r²SCAN gives AgIr(SO4)2 in C2/m, #12 a density of 5.42 g/cm³.
r²SCAN+rVV10 gives Zn(BF4)2 (zinc tetrafluoroborate) in C2/m, #12 an elastic constant (C11) of 32.0 GPa, an elastic constant (C12) of 13.3 GPa, an elastic constant (C13) of 16.8 GPa, an elastic constant (C22) of 19.3 GPa, an elastic constant (C23) of 20.7 GPa and an elastic constant (C33) of 83.7 GPa.
r²SCAN predicts that ScCoNi2C in P4/mmm, #123 has a formation energy of -0.23 eV/atom.
r²SCAN gives KYbS2 in R-3m, #166 a states at Fermi level with spin-orbit coupling of 0.53 per eV per atom.
r²SCAN gives CaMg6Si2 in P4/mmm an absorption of a small sphere in water (400 to 700 nm) of 12 μm²/μm³ and an absorption of a small sphere in water (700 to 1350 nm) of 4.8 μm²/μm³.
r²SCAN+U gives CsInUBr6 in P-31c, #163 an electron density of states mass of 14 m_e, an effective density of conduction states at 300 K of 1.4e+21 per cm³, a distance to the next conduction band of its spin of 0.00 eV, a distance to the conduction bottom of the other spin of 0.99 eV, a hole mass of 4.7 m_e and a hole density of states mass of 3.2 m_e.
r²SCAN gives K3Cu(CN)4 (potassium tetracyanocuprate(I)) in R3c, #161 a volume of 19.1 Å³/atom.
r²SCAN shifted to the HSE06 gap predicts that Ca4CrN4 in P-1 has a calculated onset above band gap of 0.25 eV, an onset of direct absorption at 10 per μm of 1.89 eV, a direct absorption at 589 nm of 26 per μm and an efficiency of an ideal solar cell 0.5 μm thick by direct absorption of 23.8 %.
r²SCAN gives La3Pd2Al4 in C2/m, #12 a mean Bader charge (La) of 1.38 e, a mean Bader charge (Pd) of -1.75 e and a mean Bader charge (Al) of -0.16 e.
r²SCAN+U gives Li2AgCrF8 in Cmmm, #65 an electron density of states mass of 17 m_e, an effective density of conduction states at 300 K of 1.8e+21 per cm³, a distance to the next conduction band of its spin of 0.60 eV, a hole mass of 2.4 m_e, a hole density of states mass of 5.6 m_e and an effective density of valence states at 300 K of 3.3e+20 per cm³.
r²SCAN gives BaAuGa in P-6m2, #187 a states at Fermi level with spin-orbit coupling of 0.47 per eV per atom.
r²SCAN+rVV10 gives Rb3La2UTe6 in C2/m, #12 an electron effective mass of 0.54 m_e.
r²SCAN gives TiV3S8 in P6_3mc, #186 a resistivity times mean free path along worst axis of 312 ×10⁻¹⁶ Ω m² and a spin polarisation of current of 91 %.
r²SCAN predicts that Sc3Al in Pm-3m has a log moment slope with log volume of 0.69 and a hydrostatic bulk modulus of 65.1 GPa.
HSE gives Ca(BF4)2 (calcium tetrafluoroborate) in C2/m, #12 a calculated least direct gap of 10.35 eV and a calculated band gap with spin-orbit coupling of 10.32 eV.
r²SCAN shifted to the HSE06 gap gives K2VPN4 in I-4 a refractive index at 589 nm (across c) of 2.68 and a refractive index at 589 nm (along c) of 2.63.
r²SCAN gives Ni3InSn5 in P6/mmm, #191 a mean Bader basin volume (Ni) of 13.2 Å³, a mean Bader basin volume (In) of 26.8 Å³ and a mean Bader basin volume (Sn) of 24.0 Å³.
r²SCAN gives CeMgAg in P-62m, #189 a field gradient Vzz (Mg) of -0.22 ×10²¹ V/m², a field gradient's asymmetry (Mg) of 0.55, a quadrupole coupling size (Mg) of 1.06 MHz and a highest NQR line (Mg) of 0.302 MHz.
HSE gives C8H4N2 in P2_1/c, #14 a calculated band gap of 4.11 eV.
r²SCAN+rVV10 gives C16H13NO4 in P-1, #2 a calculated band gap of 1.97 eV.
HSE predicts that Mg2Al3TiS8 in R-3m, #166 has a calculated least direct gap of 2.21 eV.
r²SCAN shifted to the HSE06 gap gives Na4Y3AsS8 in R-3m, #166 a refractive index at long wavelengths of 2.47, an electronic permittivity of 6.11, a refractive index at 589 nm of 2.69, a birefringence at long wavelengths of 0.202, a birefringence at 589 nm of 0.301 and a Abbe number of 7.6.
r²SCAN predicts that Ba2HfTaS6 in R-3m has a formation energy of -1.91 eV/atom.
r²SCAN+rVV10 predicts that defect chalcopyrite mercury indium selenide has a hole mass (in the ab plane) of 0.60 m_e and a hole mass (along c) of 0.74 m_e.